Ir2AgZn9 (space group P4/mmm), substitutional Ni impurity at the Zn site (Ni_Zn) (site 1 of 4), 1-in-36 replacement; PBEsol; density of states N(E) averaged over approximately E_F ± 0.4 eV 0.308 states/eV per atom
Hf3Ge2 (space group P4/mbm), substitutional Ir impurity at the Ge site (Ir_Ge), 1-in-12 replacement; HSE06; density of states N(E) averaged over approximately E_F ± 0.4 eV 0.507 states/eV per atom
Sc4As3Se (space group Pm-3m), Br substituting for Se, 1 in 4; PBEsol; density of states N(E) averaged over approximately E_F ± 0.4 eV 0.277 states/eV per atom
fluorite-type platinum dialuminide (space group Fm-3m); r2SCAN; density of states N(E) averaged over approximately E_F ± 0.4 eV 0.373 states/eV per atom
Co3Si (space group P6_3/mmc), substitutional Sn impurity at the Si site (Sn_Si), 1-in-6 replacement; HISS (remark: doubtful: the cell isn't fully relaxed); density of states N(E) averaged over approximately E_F ± 0.4 eV 0.229 states/eV per atom; electron spin polarization in an energy window around E_F 1.35 %; net spin magnetisation per cell 34.14 Bohr magnetons; maximum spin magnetic moment on a single atom 1.974 Bohr magnetons
Mg3Pd4In2 (space group P-3m1), substitutional Ga impurity at the In site (Ga_In), 1-in-8 replacement; r2SCAN; density of states N(E) averaged over approximately E_F ± 0.4 eV 0.353 states/eV per atom
IrCuAl2 (space group Cmme); HISS; density of states N(E) averaged over approximately E_F ± 0.4 eV 0.055 states/eV per atom
SrRh2P2 (space group I4/mmm), neutral P-on-Rh antisite (P_Rh), simulation box of 25 atoms; HSE06; density of states N(E) averaged over approximately E_F ± 0.4 eV 0.330 states/eV per atom
Fe2AlGe (space group Fm-3m), substitutional Zn impurity at the Fe site (Zn_Fe), 1-in-16 replacement; r2SCAN (remark: doubtful: the cells may be in different spin or electronic states, so their differences needn't come from the stated change); density of states N(E) averaged over approximately E_F ± 0.4 eV 0.607 states/eV per atom; electron spin polarization in an energy window around E_F -17.12 %; net spin magnetisation per cell 2.547 Bohr magnetons; maximum spin magnetic moment on a single atom 1.148 Bohr magnetons
Ca6Ag16N (space group Im-3m), substitutional Hf impurity at the Ca site (Hf_Ca), 1-in-12 replacement; r2SCAN+SOC; density of states N(E) averaged over approximately E_F ± 0.4 eV 0.392 states/eV per atom
Nb2V5Mo5 (space group C2/m); AM05; density of states N(E) averaged over approximately E_F ± 0.4 eV 0.933 states/eV per atom
cubic GdCu5, substitutional Mn impurity at the Cu site (Mn_Cu) (6-fold site), 1-in-20 replacement; r2SCAN; density of states N(E) averaged over approximately E_F ± 0.4 eV 0.444 states/eV per atom; electron spin polarization in an energy window around E_F -4.85 %; net spin magnetisation per cell 33.09 Bohr magnetons; maximum spin magnetic moment on a single atom 6.845 Bohr magnetons
Ta2FeB2 (space group P4/mbm), P substituting for B, 1 in 12; r2SCAN; density of states N(E) averaged over approximately E_F ± 0.4 eV 0.302 states/eV per atom; electron spin polarization in an energy window around E_F 9.21 %; maximum spin magnetic moment on a single atom 2.135 Bohr magnetons
Sc3Pt2Sn3 (space group P31m), neutral Sc interstitial (Sc_i), simulation box of 24 atoms; r2SCAN; density of states N(E) averaged over approximately E_F ± 0.4 eV 0.453 states/eV per atom
TaW3SSe7 (space group Cm), neutral Se vacancy (site 3 of 7), 24-atom cell; r2SCAN+SOC; density of states N(E) averaged over approximately E_F ± 0.4 eV 0.126 states/eV per atom
spinel MgV2O4 (space group Fd-3m), Re substituting for Mg, 1 in 4; optB88-vdW (remark: not the ground state); density of states N(E) averaged over approximately E_F ± 0.4 eV 0.624 states/eV per atom; electron spin polarization in an energy window around E_F 71.98 %; net spin magnetisation per cell 16.86 Bohr magnetons; maximum spin magnetic moment on a single atom 1.931 Bohr magnetons